- (10-10)-oriented Zr5Pb3Sn surface [P63/mcm]: RPBE non-dissociative H2 adsorption energy with the RPBE functional -0.10 eV